Within HSE, an O vacancy holding one H in amorphous In-Al-Zn oxide (In:Al:Zn = 3:1:2) (mean over sites) (remark: a learned potential made the glass; not checked against measurements; in r2SCAN it would probably ionise first at some sites) is found to have a lowest barrier for a single H hop between metal atoms, charge state +1 of 1.35 eV and a lowest elementary-step barrier for H leaving a metal to become a hydroxyl, charge +1 of 1.00 eV.

An Ar<sub>i</sub> center in rhombohedral LiNbO<sub>3</sub> [R3c] was studied in HSE (remark: the guest may have taken a host atom's site), where its shortest Ar–Li bond length, q = +4 equals 2.26 angstrom, its shortest Ar–Li bond length, q = +2 equals 2.21 angstrom and its shortest Ar–O bond length, q = 0 equals 2.41 angstrom.

An H atom (neighbours Ga at 1.59 Å (which has 4 O), Ga at 1.96 Å (3 O); nearest O at 2.49 and 2.53 Å) at an O vacancy holding one H (charge -1; as H on metal; the missing O was bonded to 2 In and 2 Ga; nearest metals Ga at 1.6 Å, In at 2.1 Å, Ga at 2.2 Å, In at 2.8 Å and Zn at 3.4 Å) in amorphous phase of In-Ga-Zn-O with 3:2:1 cation stoichiometry was studied in LAK on r2SCAN geometries (remark: such values missed their lab check, which had only other elements; a learned potential made the glass; it may ionize in a larger cell; metals trap two of the electrons, and in HSE06 such forms are almost never as stable as charge +1), where its nuclear quadrupole coupling constant C_Q of ²H equals 0.079 MHz and its asymmetry parameter of the nuclear quadrupole interaction equals 0.18.

Within r²SCAN, Re migration by the vacancy mechanism in Mo2C [Pbcn] (on Mo's site, paired with a vacancy of Mo, axes a < c < b) (remark: not checked against measurements) is found to have an E<sub>b</sub>(solute–vacancy), with E<sub>b</sub> > 0 for attraction of 0.22 eV.

Within optB88-vdW//rev-vdW-DF2, Ru(dmpd)2 adsorbed on Ru(0001) precovered with 5.0 H per nm² (1.59 nm² cell, dmpd: 2,4-dimethylpentadienyl) (remark: the same calculation in rev-vdW-DF2 missed its lab check on clean surfaces; the search may have missed a lower arrangement of the layer) is found to have an E<sub>ads</sub> (negative if bound) of -1.32 eV and an adsorption energy relative to that on the clean surface (positive = destabilized) of 0.09 eV.

thermal ALD of molybdenum films on Mo(110) from MoO<sub>2</sub>Br<sub>2</sub>, with (CH<sub>3</sub>)<sub>3</sub>CNH<sub>2</sub> as the second reactant (doses: 10 Pa for 2 s then 100 Pa for 10 s, with 5 s purges) was studied in a mean-field microkinetic model on optB88-vdW//rev-vdW-DF2 (worse than guessing on published processes) (remark: this model missed its lab check; saturation is unsure, as dense layers rebuild the surface; no growth of Mo, with solid MoO2 favoured; that may be false, as this functional puts deposition too far uphill), where its net Mo gain per ALD cycle at a substrate temperature of 300 °C equals 0.00 atoms/nm².

The Mo<sub>In</sub>–Ga<sub>In</sub> center in c-In<sub>2</sub>O<sub>3</sub> (charge +1, spin 1, on the In site with 6 O at a mean 2.18 Å and the In site with 6 O at a mean 2.19 Å, about C1 symmetry, nucleus: Mo with 6 O at 2.00 to 2.17 Å, part of the defect and with the most spin) was studied in HSE, where its Voronoi spin population of the atom equals 1.628 electrons, its s-orbital spin population in the atom's PAW sphere equals 0.007 electrons, its p contribution to the site's PAW-sphere spin magnetisation equals -0.001 electrons, its d-orbital spin population in the atom's PAW sphere equals 1.482 electrons and its f-orbital spin population in the atom's PAW sphere equals 0.001 electrons.

Within GGA-PBEsol, S diffusion along the Σ17 (410)[001] symmetric tilt grain boundary in fcc Cu (remark: the same calculation in r2SCAN missed its lab check) is found to have an energy change on segregation from the lowest-energy site in bulk Cu (negative if energetically favourable) of -0.94 eV.

Within RPBE on rescaled r2SCAN geometries, a freestanding 2.08-nm-thick (0001)-oriented thin film of Al3 Pt2 [P-3m1] (slab of 20 atomic planes cleaved to leave Al 0.97 Å above the underlying Pt plane on each face, conduction along [11-20] at 300 K) (remark: not checked against measurements) is found to have a ballistic conductance per unit width for a Fermi level shift of -0.2 eV of 13.9 G₀/nm, a ballistic conductance per unit width for a Fermi level shift of -0.1 eV of 13.2 G₀/nm, a ballistic conductance per unit width for a Fermi level shift of +0.1 eV of 11.7 G₀/nm and a ballistic conductance per unit width for a Fermi level shift of +0.2 eV of 11.0 G₀/nm.

Al on Zn's site next to Cu on Zn's site in wurtzite ZnO [P63mc] (charge +1, Cs symmetry, local vibrational mode: the highest of 7, mainly a stretch of O-Al) was studied in PBEsol at r2SCAN's lattice (remark: its lab check passed, but had no case like this), where its mode frequency (harmonic) equals 694 cm-1.

Within HSE06-D3(BJ) on r2SCAN+rVV10 geometries, a parallel bilayer of GaSe-type AlSe on PtSe2 midway between AbC AbbA and AbC BccB stacking (registry given bottom first, anions in caps, strained to a shared lattice constant a) (remark: not checked against measurements) is found to have a Δφ (electrostatic potential in vacuum, above minus below) of 129.7 mV.

An Au<sub>Ga</sub> center in zinc-blende GaAs (total spin moment of 1 μB in the -1 charge state and 0 μB in the -2 charge state) was studied in HISS (remark: such values missed their lab check), where its full width at half maximum of the emission band at 0 K for electron capture at charge -1 equals 0.11 eV and its photoluminescence linewidth at 0 K for recombination of a valence-band hole with the defect in charge state -2 equals 0.11 eV.